Computed values

Q: What does GGA-PBEsol give for CoPd2Pt (P2/m)?
A: The magnetic moment is 0.72 μB/atom.

Q: What does TPSS give for Mn<sub>6</sub>Co<sub>2</sub>CN (P4/mmm, No. 123)?
A: The magnetic moment is 1.92 μB/atom.

Task: estimate the GGA-PBEsol result for MnSe (P6<sub>3</sub>/mmc, No. 194) (+1.2% (11-20) biaxial strain) (remark: not the ground state).
Answer: magnetic moment 1.99 μB/atom

Task: estimate the r²SCAN result for NaNiTeO<sub>4</sub> (Imma, No. 74).
Answer: magnetic moment 0.00 μB/atom

Task: estimate the PBE+U result for RbNiV2O7 (P2/c).
Answer: magnetic moment 0.09 μB/atom

Task: estimate the RPBE result for Zn<sub>2</sub>VGe<sub>2</sub> (Imm2, No. 44).
Answer: magnetic moment 0.52 μB/atom

Task: estimate the LDA result for MoReS2Se2 (P-6m2).
Answer: magnetic moment 0.00 μB/atom

Task: estimate the GGA-PBE result for antiperovskite MgCCo<sub>3</sub> (Pm-3m, No. 221) (FM ordering).
Answer: magnetic moment 0.22 μB/atom

Q: What does GGA-PBEsol give for MnVSi<sub>2</sub> (P2<sub>1</sub>, No. 4) (-1.2% strain applied along the [010] axis)?
A: The magnetic moment is 0.19 μB/atom.

Task: estimate the PW91 result for CoCuAl<sub>2</sub> (P4/mmm, No. 123) (under 5 GPa pressure).
Answer: magnetic moment 0.10 μB/atom

Q: What does PBE+U give for Ba<sub>3</sub>CoRuO<sub>6</sub> (C2/c, No. 15)?
A: The magnetic moment is 0.46 μB/atom.

Q: What does HSE give for a free-standing 2D crystal of Mo1 Se6 Ta1 Zr1?
A: The magnetic moment is 0.32 μB/atom.

Q: What does GGA-PBEsol give for Heusler MnRh<sub>2</sub>Sn?
A: The magnetic moment is 1.17 μB/atom.
Experimentally, it has a saturation moment per atom of 0.775 μB (L2_1).

Q: What does MS2 give for FeIrMn<sub>2</sub> (Fm-3m, No. 225) (-1% strain applied along the [001] axis)?
A: The magnetic moment is 1.76 μB/atom.

Q: What does GGA-PBEsol give for Pb<sub>2</sub>NiWO<sub>6</sub> (Fm-3m, No. 225) (+1% strain applied along the [001] axis)?
A: The magnetic moment is 0.20 μB/atom.

Q: What does GGA-PBEsol give for NiW3 (Fm-3m) (on the lattice of TaW3)?
A: The magnetic moment is 0.00 μB/atom.